First-principles data

Calculations on W2MoReS8 in Pmm2 with GFN1-xTB (tight binding) (remark: doubtful: it relaxed to a cell whose proportions differ from the given one's by over 8%) yield a density of states within about 0.4 eV of the Fermi energy of 0.217 states/eV per atom. With GGA-PBEsol, we obtain for neutral Cu at an interstitial site in Sn3C2Ge in P3m1 (calculated in a cell of 24 atoms) a density of states within about 0.4 eV of the Fermi energy of 0.228 states/eV per atom. Calculations on Mn substituting for Fe in Co2FeSi in Fm-3m (1 in 8) with GGA-PBEsol (remark: doubtful) yield a density of states within about 0.4 eV of the Fermi energy of 0.724 states/eV per atom and a spin polarisation of the electronic states near the Fermi level of -42.51 %. Calculations on TiCoGe in P-62m with PW91 yield a density of states within about 0.4 eV of the Fermi energy of 0.815 states/eV per atom, a spin polarisation of the electronic states near the Fermi level of 3.91 % and a largest atomic spin magnetic moment of 0.187 Bohr magnetons. Calculations on SnSi3C4 in Cm with r²SCAN yield a density of states within about 0.4 eV of the Fermi energy of 0.223 states/eV per atom. Calculations on a neutral O interstitial in PtNi3Si4 in Amm2 (32-atom cell) with GGA-PBEsol yield a density of states within about 0.4 eV of the Fermi energy of 0.280 states/eV per atom. With GGA-PBE, we obtain for substitutional Ag in Au (gold) in Fm-3m (on 1 of 27 sublattice sites) (remark: doubtful) a density of states within about 0.4 eV of the Fermi energy of 0.340 states/eV per atom. With LDA, we obtain for In substituting for Si (next to 4 Co) in CoNiSi4 in P4/nmm (1 in 32) a density of states within about 0.4 eV of the Fermi energy of 0.210 states/eV per atom. With LDA, we obtain for a neutral missing S atom in Ta2Se3S in P3m1 (calculated in a cell of 24 atoms) a density of states within about 0.4 eV of the Fermi energy of 0.492 states/eV per atom. Calculations on Al substituting for Zn in Be4PdZn in F-43m (1 in 4) with GGA-PBE yield a density of states within about 0.4 eV of the Fermi energy of 0.145 states/eV per atom. Calculations on substitutional O on the F site in Cu2NF in P-4m2 (O doping level: 25%) with r²SCAN+D3(BJ) yield a density of states within about 0.4 eV of the Fermi energy of 0.349 states/eV per atom. Calculations on a neutral S vacancy (next to 3 V) in WVS4 in P-6m2 (24-atom cell) with LDA yield a density of states within about 0.4 eV of the Fermi energy of 0.252 states/eV per atom, a total spin magnetic moment of the cell of 0.001 Bohr magnetons and a largest atomic spin magnetic moment of 0.000 Bohr magnetons.